crystal & symmetry & system & method & cell volume per atom [Å³/atom] \\
\hline
Sn$_{3}$Se$_{2}$Te & C2/c, No. 15 & - & r²SCAN & 28.9 \\
Al$_{2}$ZnCu$_{3}$ & P4/mmm, No. 123 & - & r²SCAN+rVV10 & 12.6 \\
Ag$_{2}$CaSiSe$_{3}$S & P1, No. 1 & - & HSE & 24.6 \\
GaTi$_{2}$P & Cmcm, No. 63 & - & GGA-PBEsol & 15.5 \\
HfY$_{2}$MgO$_{6}$ & R$\bar{3}$, No. 148 & - & r²SCAN & 12.4 \\
InLuO$_{3}$ & P2$_{1}$/m, No. 11 & - & r²SCAN+D3(BJ) & 14.8 \\
Sn$_{2}$Cu$_{5}$Au & I4/mmm, No. 139 & - & MACE-MPA-0 (machine-learned potential) & 15.4 \\
Sc$_{7}$YSr$_{4}$O$_{16}$ & Pm, No. 6 & under 8 GPa & GGA-PBEsol & 11.9 \\
BiMgTlBr$_{6}$ & P312, No. 149 & - & LAK & 36.2 \\
Li$_{2}$RbAs & R$\bar{3}$m, No. 166 & - & vdW-DF2 & 26.8 \\
Al$_{2}$In$_{5}$As$_{4}$P$_{3}$ & R3m, No. 160 & - & GGA-PBEsol & 25.4 \\
ZrTiAs & I4/mmm & at 5 GPa & AM05 & 16.6 \\
GaCuLa & Imm2, No. 44 & - & PET-OMat-S (machine-learned potential) & 21.7 \\
Co$_{3}$Ni & Pm$\bar{3}$m, No. 221 & - & r²SCAN & 10.7 \\
BiAlO$_{3}$ & C2/m, No. 12 & (001) biaxial strain, ε = +1% & MS1 & 12.4 \\
In$_{2}$NaI$_{3}$ & Immm, No. 71 & - & DFT-LDA & 35.4 \\